| Compound | System | Theory | Remark | Result |
|---|---|---|---|---|
| short-circuited Pt/BaTiO3/Pt heterostructure (tetragonal P4mm film, all layers (001)-oriented) | 17 cation planes, BaO-terminated, -3% biaxial strain, fcc Pt electrodes strained to the film, abrupt single-domain model, planes numbered from the interface P points away from | r²SCAN+rVV10 | not checked against measurements | avg. cation Bader charge, cation plane no. 13 1.56 e; avg. cation Bader charge, cation plane no. 14 2.27 e; avg. cation Bader charge, cation plane no. 15 1.56 e; avg. cation Bader charge, cation plane no. 16 2.26 e; avg. cation Bader charge, cation plane no. 17 1.53 e |
| shorted capacitor of tetragonal (P4mm) BaTiO3 (001) on SrO-ended SrRuO3(001) and under TiN(001) | 17 cation planes thick, ending in TiO2, cubic perovskite SrRuO3 and rock-salt TiN strained to fit the film, abrupt single-domain model, polarized away from the top interface, reached by spontaneous reversal from the opposite polarity, planes counted from the interface that the polarization points away from | r²SCAN+rVV10 | not checked against measurements; the top electrode is strained by up to 6.1% | avg. cation Bader charge, cation plane no. 13 2.29 e; avg. cation Bader charge, cation plane no. 14 1.56 e; avg. cation Bader charge, cation plane no. 15 2.29 e; avg. cation Bader charge, cation plane no. 16 1.56 e; avg. cation Bader charge, cation plane no. 17 2.27 e |
| metal–ferroelectric–metal stack (P4mm KNbO3 (001) film, NiAl (001) electrodes with Ni termination, short-circuited) | 16 cation layers, NbO2 below, KO above, CsCl-type NiAl lattice-matched to the film, abrupt interfaces, monodomain, polarization oriented toward the top interface, numbering from the bottom interface (P points away from it) | r²SCAN+rVV10 | not checked against measurements | avg. cation Bader charge, cation plane no. 13 2.84 e; avg. cation Bader charge, cation plane no. 14 0.83 e; avg. cation Bader charge, cation plane no. 15 2.80 e; avg. cation Bader charge, cation plane no. 16 0.78 e |